Within r²SCAN+rVV10, a neutral Al atom on C's site in bare diamond(001)-2×1 (1.01 nm² slab cell) (remark: includes a rearrangement of the surface; its electronic state is in doubt) is found to have a Bader charge of the Al atom (in the third atomic layer (under a dimer row)) of 2.44 e.